Computed values

[vdW-DF-C09] rhombohedral CaFeSb2O6 (space group R3): magnetic moment = 0.40 Bohr magnetons per atom
[LDA] trigonal Mg4ZnHgAs4 (space group P3m1), -3% uniaxial strain along [0001]: optical transition energy (median) = 2.938 eV, energy difference ΔE with respect to the unstrained lattice = 5.365 meV/atom, axial stress under uniaxial loading (tensile positive) = -2.825 GPa
[HSE06] rhombohedral Mg4Li3Ge (space group R-3m), on the lattice of Mg4Ag3Ge: calculated E_g = 0.00 eV
[r2SCAN] hexagonal LaYNi4Ga2 (space group P-6m2), +3.6% biaxial strain in the (0001) plane: unit-cell parameter a = 4.288 Å, c-axis lattice parameter = 8.992 Å, density ρ = 6.983 g/cm³, average distance from each atom to its closest neighbor = 2.558 Å, minimum first-shell coordination distance d_min of La = 2.761 Å, first-shell La bond distance (max.) = 3.429 Å
[r2SCAN] HfCoGa2 (space group Cmcm): E_f = -0.47 eV/atom
[r2SCAN] rhombohedral SrBiFeTiO6 (space group R3) (remark: not the ground state): arithmetic mean of the Voigt and Reuss shear moduli = 58.31 GPa, aggregate Young's modulus Y (VRH) = 150.7 GPa, stiffness matrix element C11 = 252.8 GPa, stiffness matrix element C12 = 109.6 GPa, stiffness matrix element C13 = 52.14 GPa, stiffness matrix element C33 = 183.0 GPa
[PET-MAD-S 1.6 (machine-learned potential)] rhombohedral Al5NPAs3 (space group R3m): bulk modulus B_0 = 83 GPa
[SOGGA] CaAgAs2 (space group P4/nmm): atomic volume = 20.2 Å^3/atom